Computed values

According to LDA, Cd replacing Ag in potassium silver selenide KAgSe (space group P4/nmm) (1 of 8 replaced) (remark: doubtful: it includes the strain energy of another functional's geometry) has a substitutional energy of 0.31 eV.
According to vdW-DF3-opt1, intermetallic RuRh$_{4}$Pt$_{7}$ (space group P$\bar{3}$m1) has a density of electronic states g(E) within roughly 0.4 eV on either side of the Fermi level of 1.528 states/eV per atom.
According to PBEsol, the (100) surface plane of intermetallic Ti$_{2}$PdNi$_{2}$ (space group P4/mbm) (10.1 Å thick film) has a work function of 4.00 eV.
According to r2SCAN, a neutral Cu interstitial in In$_{4}$Al$_{4}$As$_{3}$Sb$_{5}$ (space group Cm) (32 atoms/cell) has a largest displacement of a host atom of 0.129 Å.
According to r2SCAN, the (110) surface plane of Al$_{2}$PSb (space group I$\bar{4}$2d) (4.1 Å thick film) has a computed smallest direct gap of 2.221 eV.
According to HSE12, the (010) surface plane of KCNSe (space group P2$_{1}$/c) (7.5 Å thick film) has an ionization potential (IP) of 6.34 eV.
According to r2SCAN+rVV10+SOC, Ti replacing Ca (4-fold site) in intermetallic Ca$_{5}$Pd$_{2}$ (space group P$\bar{1}$) (1 of 20 replaced) (remark: doubtful: it includes the strain energy of another functional's geometry) has a substitutional energy of 1.31 eV.
At the MACE-MPA-0 (machine-learned potential) level, intermetallic WPtNi (space group I4mm) shows a volume per atom of 14.1 Å³/atom.
At the r2SCAN level, intermetallic CoPt$_{9}$Pd$_{2}$ (space group P4/mmm) (remark: not the ground state) shows a density of electronic states g(E) within roughly 0.4 eV on either side of the Fermi level of 1.209 states/eV per atom, an electron spin polarization in an energy window around E$_{F}$ of -9.82 % and a maximum atom-resolved spin moment of 2.330 μ_B.
At the r2SCAN level, the (010) surface plane of cesium potassium carbide CsKC$_{2}$ (space group Pnma) (5.9 Å thick film) shows an EA of 0.38 eV.
At the SOGGA level, Zn substituting for Au (site 4 of 5) in Sr4Au5Ge3 (space group Cm) (1 in 15) (remark: doubtful: it includes the strain energy of another functional's geometry) shows a substitutional energy of 0.39 eV.
According to HSE06, the (110) surface plane of Mg$_{2}$Y$_{3}$Au$_{2}$AgIn (space group Amm2) (3.8 Å thick film) has a computed bandgap energy of 0.00 eV.